Relaxed structures from a DFT study of Se on Si's site at the 30° Shockley partial in Si (Fd-3m)

They can include metastable forms and reference structures, such as a clean host or a free molecule. Learned potentials proposed many of the starting structures, and made any amorphous part.

The defect in the perfect supercell (SeSi575), relaxed in r2SCAN:
576
Lattice="20.0042 -18.8602 0 20.0042 18.8602 0 0 0 15.3993" pbc="T T T"
Si 20.006 -16.503 0
Si 22.228 -15.718 0
Si 15.559 -13.36 0
Si 22.228 -13.36 0
Si 17.783 -12.575 0
Si 24.451 -12.575 0
Si 11.114 -10.217 0
Si 17.782 -10.217 0
Si 24.451 -10.217 0.001
Si 13.337 -9.432 0
Si 20.005 -9.431 0
Si 26.675 -9.431 0.001
Si 13.337 -7.074 0
Si 20.004 -7.074 0
Si 26.662 -7.074 0.004
Si 8.891 -6.288 0
Si 15.559 -6.289 0
Si 22.226 -6.287 0
Si 28.878 -6.278 0.023
Si 8.891 -3.931 0
Si 15.559 -3.931 0
Si 22.226 -3.93 0
Si 28.888 -3.925 0.004
Si 35.571 -3.925 0.003
Si 4.447 -3.145 0
Si 11.114 -3.146 0
Si 17.782 -3.146 0
Si 24.448 -3.143 0
Si 31.103 -3.13 0.024
Si 4.446 -0.788 0
Si 11.114 -0.788 0
Si 17.782 -0.788 0
Si 24.448 -0.786 0
Si 31.115 -0.776 0.004
Si 37.789 -0.784 0
Si 0.003 0 0
Si 6.669 -0.002 0
Si 13.337 -0.003 0
Si 20.004 -0.002 0
Si 26.67 0 0
Si 33.341 -0.003 0
Si 6.668 2.355 0
Si 13.337 2.354 0
Si 20.004 2.356 0
Si 26.672 2.357 -0.001
Si 33.341 2.356 0
Si 8.891 3.139 0
Si 15.559 3.139 0
Si 22.226 3.143 0
Si 28.894 3.143 -0.001
Si 35.564 3.142 0
Si 8.89 5.495 0.001
Si 15.561 5.495 0.001
Si 22.227 5.5 0
Si 28.895 5.501 -0.001
Si 11.113 6.277 0.002
Si 17.782 6.284 -0.001
Si 24.449 6.286 0
Si 31.118 6.285 -0.001
Si 11.112 8.633 0.004
Si 17.784 8.641 0
Si 24.45 8.644 0
Si 13.337 9.397 0
Si 20.006 9.429 -0.001
Si 26.673 9.43 0
Si 20.009 11.786 0.001
Si 26.673 11.787 0
Si 15.588 12.582 0
Si 22.23 12.573 0
Si 22.229 14.93 0
Si 17.788 15.719 0.001
Si 13.428 11.719 0.15
Si 18.894 -15.718 1.925
Si 18.894 -13.361 1.925
Si 25.562 -13.361 1.925
Si 14.448 -12.575 1.925
Si 21.116 -12.575 1.925
Si 14.448 -10.217 1.925
Si 21.116 -10.218 1.925
Si 27.783 -10.219 1.926
Si 10.003 -9.432 1.925
Si 16.671 -9.432 1.925
Si 23.338 -9.431 1.925
Si 10.003 -7.074 1.924
Si 16.67 -7.074 1.925
Si 23.331 -7.074 1.928
Si 30.002 -7.074 1.931
Si 12.226 -6.289 1.924
Si 18.892 -6.289 1.925
Si 25.551 -6.286 1.93
Si 32.216 -6.279 1.944
Si 5.558 -3.93 1.925
Si 12.226 -3.931 1.925
Si 18.893 -3.932 1.925
Si 25.556 -3.929 1.926
Si 32.229 -3.925 1.931
Si 7.78 -3.145 1.925
Si 14.448 -3.146 1.925
Si 21.115 -3.144 1.925
Si 27.778 -3.14 1.929
Si 34.453 -3.142 1.926
Si 1.114 -0.786 1.925
Si 7.78 -0.788 1.925
Si 14.448 -0.788 1.925
Si 21.115 -0.787 1.925
Si 27.781 -0.783 1.926
Si 34.453 -0.785 1.926
Si 3.336 -0.001 1.925
Si 10.003 -0.003 1.926
Si 16.67 -0.003 1.925
Si 23.337 0 1.925
Si 30.001 0.009 1.93
Si 36.676 -0.001 1.925
Si 3.335 2.357 1.925
Si 10.003 2.354 1.925
Si 16.67 2.354 1.926
Si 23.337 2.357 1.925
Si 30.004 2.364 1.928
Si 36.675 2.357 1.925
Si 5.558 3.142 1.925
Si 12.226 3.139 1.926
Si 18.892 3.142 1.925
Si 25.56 3.143 1.924
Si 32.229 3.143 1.925
Si 12.226 5.495 1.927
Si 18.893 5.5 1.925
Si 25.561 5.501 1.924
Si 32.229 5.5 1.924
Si 7.781 6.284 1.926
Si 14.45 6.275 1.929
Si 21.115 6.286 1.924
Si 27.783 6.287 1.924
Si 14.451 8.635 1.931
Si 21.116 8.643 1.925
Si 27.784 8.644 1.924
Si 10.001 9.427 1.927
Si 16.67 9.43 1.922
Si 23.339 9.43 1.925
Si 16.679 11.787 1.93
Si 23.34 11.787 1.925
Si 18.904 12.574 1.928
Si 25.562 12.573 1.925
Si 18.897 14.931 1.926
Si 21.119 15.716 1.925
Si 20.005 -16.504 3.85
Si 22.228 -15.718 3.85
Si 15.559 -13.36 3.85
Si 22.228 -13.361 3.85
Si 17.782 -12.575 3.85
Si 24.45 -12.575 3.85
Si 11.114 -10.217 3.85
Si 17.782 -10.218 3.85
Si 24.449 -10.217 3.85
Si 13.337 -9.432 3.85
Si 13.336 -7.074 3.85
Si 8.893 -6.288 3.849
Si 15.559 -6.289 3.85
Si 8.892 -3.931 3.85
Si 15.559 -3.932 3.85
Si 28.893 -3.929 3.849
Si 17.782 -3.146 3.85
Si 4.447 -0.787 3.85
Si 17.782 -0.79 3.849
Si 31.116 -0.782 3.85
Si 37.788 -0.786 3.849
Si 0.002 -0.001 3.85
Si 6.67 -0.002 3.85
Si 20.003 -0.002 3.85
Si 33.34 0 3.85
Si 6.669 2.355 3.85
Si 20.004 2.356 3.85
Si 26.671 2.359 3.85
Si 33.34 2.357 3.849
Si 22.226 3.143 3.849
Si 35.563 3.142 3.85
Si 22.227 5.5 3.849
Si 11.113 6.284 3.85
Si 17.782 6.286 3.85
Si 24.449 6.286 3.849
Si 31.117 6.286 3.85
Si 17.781 8.644 3.849
Si 24.45 8.644 3.849
Si 13.334 9.429 3.848
Si 20.004 9.429 3.85
Si 26.673 9.43 3.849
Si 26.675 11.787 3.849
Si 15.558 12.576 3.847
Si 17.783 15.717 3.849
Si 20.005 -9.431 3.85
Si 26.672 -9.431 3.85
Si 20.001 -7.074 3.851
Si 26.668 -7.073 3.851
Si 22.222 -6.288 3.852
Si 28.89 -6.286 3.853
Si 22.225 -3.93 3.85
Si 35.565 -3.928 3.851
Si 4.447 -3.145 3.85
Si 11.115 -3.146 3.85
Si 24.447 -3.143 3.851
Si 31.114 -3.14 3.853
Si 11.115 -0.789 3.85
Si 24.448 -0.786 3.85
Si 13.337 -0.003 3.85
Si 26.67 0.001 3.85
Si 13.337 2.354 3.85
Si 8.891 3.14 3.85
Si 15.56 3.137 3.852
Si 28.893 3.148 3.851
Si 8.891 5.498 3.85
Si 15.562 5.493 3.853
Si 28.893 5.504 3.851
Si 11.113 8.641 3.851
Si 13.338 11.786 3.851
Si 20.01 11.786 3.853
Si 22.232 12.573 3.852
Si 22.229 14.93 3.85
Si 18.894 -15.718 5.775
Si 18.894 -13.361 5.775
Si 25.562 -13.361 5.775
Si 14.448 -12.575 5.775
Si 21.116 -12.575 5.775
Si 14.448 -10.218 5.775
Si 21.116 -10.217 5.775
Si 27.782 -10.217 5.775
Si 10.003 -9.431 5.774
Si 16.67 -9.432 5.775
Si 23.338 -9.431 5.775
Si 10.003 -7.074 5.775
Si 16.668 -7.075 5.775
Si 23.336 -7.073 5.774
Si 30.004 -7.074 5.774
Si 12.226 -6.289 5.775
Si 18.889 -6.289 5.775
Si 25.558 -6.286 5.775
Si 32.225 -6.285 5.774
Si 5.559 -3.931 5.775
Si 12.226 -3.932 5.775
Si 18.892 -3.932 5.775
Si 25.559 -3.929 5.774
Si 32.229 -3.928 5.774
Si 7.781 -3.145 5.775
Si 14.448 -3.146 5.775
Si 21.113 -3.144 5.775
Si 27.78 -3.142 5.774
Si 34.451 -3.142 5.774
Si 1.113 -0.787 5.774
Si 7.781 -0.788 5.775
Si 14.448 -0.789 5.775
Si 21.114 -0.787 5.775
Si 27.782 -0.785 5.774
Si 34.451 -0.785 5.774
Si 3.336 -0.001 5.775
Si 10.004 -0.003 5.775
Si 16.672 -0.006 5.775
Si 23.335 0.001 5.774
Si 30.004 0.002 5.774
Si 36.675 -0.001 5.774
Si 3.335 2.356 5.775
Si 10.003 2.355 5.775
Si 16.672 2.35 5.775
Si 23.337 2.358 5.774
Si 30.005 2.359 5.774
Si 36.675 2.357 5.774
Si 5.558 3.142 5.775
Si 12.226 3.141 5.775
Si 18.893 3.142 5.774
Si 25.559 3.144 5.774
Si 32.228 3.143 5.774
Si 12.225 5.499 5.775
Si 18.893 5.5 5.774
Si 25.56 5.502 5.774
Si 32.229 5.5 5.774
Si 7.78 6.285 5.775
Si 14.447 6.285 5.774
Si 21.116 6.286 5.774
Si 27.782 6.29 5.774
Si 14.446 8.643 5.774
Si 21.116 8.643 5.774
Si 27.783 8.646 5.775
Si 10 9.43 5.775
Si 16.669 9.43 5.774
Si 23.339 9.43 5.774
Si 16.67 11.789 5.774
Si 23.344 11.787 5.774
Si 18.894 12.573 5.774
Si 25.566 12.573 5.774
Si 18.894 14.931 5.774
Si 21.117 15.716 5.774
Si 20.006 -16.504 7.7
Si 22.228 -15.718 7.7
Si 15.559 -13.36 7.699
Si 22.228 -13.361 7.7
Si 17.782 -12.575 7.7
Si 24.45 -12.575 7.7
Si 11.114 -10.217 7.7
Si 17.782 -10.218 7.7
Si 24.449 -10.217 7.7
Si 13.337 -9.432 7.7
Si 20.005 -9.432 7.7
Si 26.672 -9.43 7.699
Si 13.336 -7.074 7.7
Si 20.001 -7.074 7.699
Si 26.668 -7.073 7.699
Si 8.893 -6.288 7.7
Si 15.559 -6.289 7.7
Si 22.222 -6.288 7.698
Si 28.89 -6.286 7.696
Si 8.892 -3.931 7.7
Si 15.559 -3.932 7.7
Si 22.225 -3.93 7.699
Si 28.893 -3.929 7.699
Si 35.565 -3.928 7.697
Si 4.447 -3.145 7.699
Si 11.115 -3.146 7.7
Si 17.782 -3.147 7.7
Si 24.447 -3.143 7.698
Si 31.114 -3.14 7.695
Si 4.447 -0.787 7.699
Si 11.115 -0.789 7.7
Si 17.782 -0.79 7.7
Si 24.448 -0.786 7.698
Si 31.116 -0.782 7.698
Si 37.788 -0.786 7.699
Si 0.002 -0.001 7.699
Si 6.67 -0.002 7.7
Si 13.337 -0.003 7.699
Si 20.003 -0.001 7.7
Si 26.67 0.001 7.698
Si 33.34 0 7.698
Si 6.669 2.355 7.7
Si 13.337 2.354 7.699
Si 20.004 2.356 7.699
Si 26.671 2.359 7.698
Si 33.34 2.358 7.699
Si 8.892 3.141 7.7
Si 15.56 3.138 7.697
Si 22.226 3.143 7.699
Si 28.893 3.148 7.697
Si 35.563 3.142 7.699
Si 8.891 5.498 7.7
Si 15.561 5.494 7.696
Si 22.227 5.5 7.699
Si 28.894 5.504 7.698
Si 11.113 6.284 7.7
Si 17.781 6.286 7.699
Si 24.449 6.286 7.699
Si 31.117 6.286 7.699
Si 11.113 8.641 7.697
Si 17.781 8.644 7.7
Si 24.45 8.644 7.699
Si 13.334 9.429 7.701
Si 20.004 9.43 7.699
Si 26.672 9.43 7.7
Si 13.338 11.786 7.696
Si 20.01 11.787 7.696
Si 26.674 11.787 7.7
Si 15.558 12.576 7.701
Si 22.231 12.573 7.697
Si 22.229 14.93 7.699
Si 17.783 15.717 7.699
Si 18.894 -15.718 9.624
Si 18.893 -13.361 9.624
Si 25.562 -13.361 9.624
Si 14.448 -12.574 9.624
Si 21.116 -12.575 9.625
Si 14.448 -10.217 9.625
Si 21.116 -10.217 9.625
Si 27.783 -10.219 9.623
Si 10.003 -9.432 9.624
Si 16.671 -9.432 9.625
Si 23.338 -9.431 9.624
Si 10.003 -7.074 9.625
Si 16.67 -7.074 9.625
Si 23.331 -7.074 9.622
Si 30.001 -7.075 9.617
Si 12.226 -6.289 9.625
Si 18.893 -6.289 9.625
Si 25.551 -6.285 9.619
Si 32.216 -6.278 9.604
Si 5.558 -3.931 9.624
Si 12.226 -3.931 9.625
Si 18.893 -3.932 9.625
Si 25.556 -3.928 9.622
Si 32.228 -3.924 9.617
Si 7.78 -3.146 9.624
Si 14.448 -3.146 9.625
Si 21.115 -3.145 9.624
Si 27.778 -3.14 9.62
Si 34.453 -3.141 9.622
Si 1.114 -0.786 9.624
Si 7.78 -0.788 9.624
Si 14.448 -0.788 9.624
Si 21.115 -0.787 9.624
Si 27.781 -0.782 9.622
Si 34.453 -0.784 9.622
Si 3.336 -0.001 9.624
Si 10.003 -0.003 9.624
Si 16.671 -0.003 9.624
Si 23.337 0 9.623
Si 30.001 0.009 9.618
Si 36.676 -0.001 9.623
Si 3.336 2.357 9.624
Si 10.003 2.354 9.625
Si 16.671 2.354 9.624
Si 23.338 2.357 9.624
Si 30.004 2.364 9.621
Si 36.675 2.357 9.624
Si 5.558 3.142 9.625
Si 12.226 3.139 9.624
Si 18.892 3.142 9.624
Si 25.56 3.143 9.624
Si 32.229 3.143 9.624
Si 12.226 5.495 9.623
Si 18.893 5.5 9.624
Si 25.561 5.5 9.624
Si 32.229 5.5 9.624
Si 7.78 6.284 9.624
Si 14.45 6.275 9.621
Si 21.115 6.286 9.624
Si 27.783 6.287 9.624
Si 14.451 8.636 9.618
Si 21.116 8.643 9.624
Si 27.784 8.644 9.624
Si 10.001 9.427 9.622
Si 16.67 9.429 9.626
Si 23.339 9.43 9.624
Si 16.679 11.786 9.618
Si 23.34 11.787 9.623
Si 18.904 12.574 9.62
Si 25.562 12.573 9.624
Si 18.897 14.931 9.622
Si 21.119 15.716 9.624
Si 13.428 11.721 11.397
Si 20.006 -16.503 11.549
Si 22.229 -15.718 11.549
Si 15.559 -13.36 11.549
Si 22.228 -13.36 11.55
Si 17.783 -12.575 11.549
Si 24.451 -12.575 11.549
Si 11.114 -10.218 11.549
Si 17.782 -10.217 11.55
Si 24.452 -10.217 11.549
Si 13.337 -9.432 11.549
Si 20.006 -9.431 11.55
Si 26.675 -9.431 11.549
Si 13.336 -7.074 11.55
Si 26.663 -7.074 11.546
Si 8.891 -6.288 11.549
Si 15.559 -6.289 11.55
Si 22.226 -6.287 11.55
Si 28.879 -6.278 11.525
Si 8.891 -3.931 11.549
Si 15.559 -3.931 11.55
Si 22.226 -3.93 11.549
Si 28.888 -3.925 11.544
Si 35.571 -3.925 11.545
Si 4.446 -3.145 11.549
Si 11.114 -3.146 11.55
Si 17.782 -3.146 11.549
Si 24.448 -3.143 11.549
Si 31.103 -3.129 11.523
Si 4.446 -0.788 11.549
Si 11.114 -0.788 11.549
Si 17.782 -0.788 11.549
Si 24.448 -0.786 11.548
Si 31.115 -0.775 11.544
Si 37.79 -0.784 11.548
Si 0.003 0 11.549
Si 6.669 -0.002 11.549
Si 13.337 -0.003 11.549
Si 20.004 -0.001 11.549
Si 26.67 0 11.548
Si 33.341 -0.002 11.548
Si 6.668 2.355 11.55
Si 13.337 2.354 11.549
Si 20.004 2.356 11.549
Si 26.671 2.358 11.549
Si 33.341 2.356 11.548
Si 8.891 3.139 11.55
Si 15.559 3.139 11.549
Si 22.226 3.143 11.549
Si 28.894 3.144 11.549
Si 35.564 3.143 11.549
Si 8.889 5.496 11.549
Si 15.561 5.495 11.548
Si 22.227 5.5 11.549
Si 28.895 5.501 11.549
Si 11.113 6.278 11.548
Si 17.782 6.284 11.55
Si 24.449 6.286 11.549
Si 31.118 6.285 11.549
Si 11.112 8.634 11.545
Si 17.784 8.641 11.549
Si 24.45 8.644 11.549
Si 13.337 9.398 11.549
Si 20.006 9.429 11.549
Si 26.672 9.43 11.549
Si 20.009 11.786 11.547
Si 26.673 11.787 11.549
Si 15.588 12.582 11.548
Si 22.23 12.573 11.549
Si 22.229 14.93 11.549
Si 17.789 15.719 11.547
Si 20.004 -7.074 11.55
Si 18.897 -15.714 13.474
Si 18.896 -13.357 13.474
Si 25.558 -13.366 13.474
Si 14.448 -12.575 13.474
Si 21.118 -12.572 13.475
Si 14.448 -10.218 13.474
Si 21.118 -10.216 13.475
Si 27.778 -10.224 13.475
Si 10.002 -9.431 13.474
Si 16.671 -9.432 13.474
Si 23.341 -9.429 13.474
Si 10.002 -7.074 13.474
Si 16.67 -7.074 13.474
Si 23.339 -7.072 13.474
Si 29.826 -7.138 13.474
Si 12.225 -6.289 13.475
Si 18.892 -6.288 13.474
Si 25.562 -6.284 13.474
Se 32.228 -6.28 13.473
Si 5.558 -3.931 13.474
Si 12.225 -3.931 13.475
Si 18.893 -3.931 13.474
Si 25.558 -3.928 13.474
Si 32.228 -3.725 13.473
Si 7.78 -3.145 13.474
Si 14.448 -3.146 13.475
Si 21.115 -3.144 13.474
Si 27.781 -3.142 13.474
Si 34.48 -3.131 13.473
Si 1.113 -0.788 13.474
Si 7.78 -0.788 13.475
Si 14.448 -0.788 13.474
Si 21.115 -0.787 13.474
Si 27.781 -0.784 13.474
Si 34.458 -0.777 13.473
Si 3.334 -0.003 13.474
Si 10.003 -0.003 13.475
Si 16.671 -0.003 13.475
Si 23.337 0 13.474
Si 30.004 -0.002 13.474
Si 36.684 0.007 13.474
Si 3.333 2.354 13.475
Si 10.003 2.354 13.475
Si 16.671 2.354 13.474
Si 23.337 2.357 13.474
Si 30.005 2.357 13.474
Si 36.679 2.363 13.474
Si 5.555 3.139 13.475
Si 12.225 3.139 13.475
Si 18.893 3.141 13.474
Si 25.56 3.143 13.474
Si 32.229 3.141 13.474
Si 12.225 5.498 13.474
Si 18.893 5.498 13.474
Si 25.561 5.501 13.474
Si 32.229 5.499 13.474
Si 7.776 6.276 13.475
Si 14.45 6.277 13.474
Si 21.116 6.286 13.474
Si 27.783 6.287 13.474
Si 14.453 8.633 13.474
Si 21.117 8.643 13.474
Si 27.784 8.644 13.474
Si 10.001 9.399 13.474
Si 16.673 9.427 13.474
Si 23.339 9.43 13.474
Si 16.681 11.786 13.473
Si 23.34 11.787 13.474
Si 18.901 12.573 13.473
Si 25.563 12.572 13.474
Si 18.895 14.93 13.474
Si 21.118 15.716 13.474
